r²SCAN-D4/SMD//B3LYP-D4 run on Sn-O bond-breaking step in wet etching of a tin-oxo resist by aqueous HCl (cluster model Sn(OH)3-OSn(OH)2CH3), 3 extra explicit H2O, [preassociated etchant] = 1 M, via initial coordination of the entering group to the metal (remark: this method missed its lab check; includes the metal's uptake of water; the metal may hold too few waters; forms with a further bridge, which can be much lower, were left out) finished: G_rel of the reactant complex (RC) at 25 °C, with the infinitely separated reactants set to zero = -76.4 kJ/mol, G_rel of the 1st TS (forming Sn–Cl bond, 25 °C, zero at separated reactants) = -45.7 kJ/mol